TiAlN2 (001) [rock salt (100)] on B13C2 (01-15) / r²SCAN+rVV10 / separation work: 3.11 J/m² / smallest cross-interface atomic separation: 1.68 Å / work function of TiAlN2 minus that of B13C2: -3.74 eV
NiAl (110) on BaSiO3 (001) / r²SCAN+rVV10 (remark: this method failed a lab check: work of separation) / separation work: 0.782 J/m²
Fm-3m Ir(110) on P42/mnm SnO2(110), fit 2 / r²SCAN+rVV10 (remark: this method failed a lab check: work of separation) / separation work: 2.00 J/m²
I4/mmm Ba3In2O6(001) on Fm-3m NaBr(100), fit 2 / r²SCAN+rVV10 / separation work: 0.331 J/m² / smallest cross-interface atomic separation: 2.31 Å / interface dipole potential step ΔV: -0.926 eV
SnO2 (110) on 4H SiC (10-10) / r²SCAN+rVV10 / separation work: 2.11 J/m² / smallest cross-interface atomic separation: 1.49 Å / interface dipole potential step ΔV: 0.856 eV
Au (100) on Te2SO7 (010) / r²SCAN+rVV10 (remark: this method failed a lab check: work of separation) / separation work: 0.174 J/m²
GeSb2Te4 (0001) on cubic CdSe (111)A / r²SCAN+rVV10 / separation work: 0.362 J/m² / smallest cross-interface atomic separation: 3.18 Å / interface dipole potential step ΔV: -0.370 eV
Nb (110) on top of YF3 (111) / r²SCAN+rVV10 (remark: this method failed a lab check: a work of adhesion's change between two substrates) / ideal work of separation (W_sep): 0.930 J/m² / metal–substrate work of adhesion Wa (not exceeding 2σ_metal): 0.934 J/m² / contact angle (CA): 129 °
ZnCl2 (100) on Zr3GeO8 (101) / r²SCAN+rVV10 / separation work: 1.19 J/m² / smallest cross-interface atomic separation: 1.97 Å / interface dipole potential step ΔV: 2.51 eV
GaAs (110) on Bi2Al4O9 (010) / r²SCAN+rVV10 / separation work: 0.433 J/m² / smallest cross-interface atomic separation: 1.92 Å / interface dipole potential step ΔV: 1.27 eV
Pm-3m TbHg(110) on Pm-3n Mo3Si(100), fit 2 / r²SCAN+rVV10 / separation work: 2.86 J/m² / smallest cross-interface atomic separation: 2.66 Å / work function of TbHg minus that of Mo3Si: -0.375 eV
YH2 (111) on rhombohedral Ga2O3 (0001) / r²SCAN+rVV10 (remark: this method failed a lab check: work of separation) / separation work: 1.52 J/m²